Computed values

## orthorhombic potassium silver trifluoride (Pnma)
r²SCAN results
incompressibility: 49 GPa

## Y3Pt4Zn4 (Immm)
r²SCAN results
incompressibility: 119 GPa

## TiGeSe3 (Pnma)
r2SCAN+rVV10 results
incompressibility: 27 GPa

## hexagonal Ti4SnGeC2 (P-6m2)
r²SCAN results
incompressibility: 156 GPa

## rhombohedral FePd4Ag2 (R-3m)
r²SCAN results
incompressibility: 153 GPa

## monoclinic Sc3Rh2Ga4 (C2/m)
r²SCAN results
incompressibility: 114 GPa

## Sm2Cu(SO4)2(TeO3)2 (P-1)
r²SCAN results
incompressibility: 56 GPa

## rhombohedral Pt3Te2 (R32)
r²SCAN results
incompressibility: 118 GPa

## monoclinic MgNiAu2O6 (C2/c)
r2SCAN+U results
incompressibility: 123 GPa

## Y2Ga5 (C2/m)
r²SCAN results
incompressibility: 82 GPa

## tetragonal BaMgAgSn2 (I-4m2)
r²SCAN results
incompressibility: 47 GPa

## Sc3Ge2 (P4/mbm)
r²SCAN results
incompressibility: 92 GPa

## cubic ScCuAgZn (F-43m)
r²SCAN results
incompressibility: 104 GPa

## monoclinic CoFe2Se4 (C2/m)
r²SCAN results
incompressibility: 30 GPa

## triclinic Re3Se4Cl (P-1)
r2SCAN+rVV10 results
incompressibility: 37 GPa

## monoclinic PtIr2Te6 (C2/m)
r2SCAN+rVV10 results
incompressibility: 91 GPa

## Ca2InGe2 (P4/mbm)
r²SCAN results
incompressibility: 52 GPa

## orthorhombic cesium tetrafluoridobromate(III) (Immm)
r²SCAN results
incompressibility: 19 GPa

## orthorhombic C5H2N4 (Pca2_1)
r2SCAN+rVV10 results
incompressibility: 19 GPa

## HfSnF6 (Fm-3m)
r²SCAN results
incompressibility: 55 GPa

## triclinic Cu2WO4 (P-1)
r²SCAN results
incompressibility: 60 GPa

## MgMn2Au4Al (P4/mmm)
r²SCAN results
incompressibility: 117 GPa

## orthorhombic Gd2Ni2In (Cmmm)
r²SCAN results
incompressibility: 81 GPa

## Y2AgIn8 (P4/mmm)
r²SCAN results
incompressibility: 60 GPa

## orthorhombic Tm2Co2Al (Immm)
r²SCAN results
incompressibility: 93 GPa

## SrNiZn2 (R3m)
r²SCAN results
incompressibility: 58 GPa

## tetragonal ZrMnCo2Ir2Al2 (P-4m2)
r²SCAN results
incompressibility: 195 GPa

## V4Al23 (P63/mmc)
r²SCAN results
incompressibility: 108 GPa

## rhombohedral Sc3MgPd4 (R-3m)
r²SCAN results
incompressibility: 115 GPa

## monoclinic PtGeSeS2 (C2/m)
r2SCAN+rVV10 results
incompressibility: 30 GPa

## cubic ordered Ta0.75Nb0.25 (Fm-3m)
r²SCAN results
incompressibility: 196 GPa

## orthorhombic MnCoGe (Ima2)
r²SCAN results
incompressibility: 148 GPa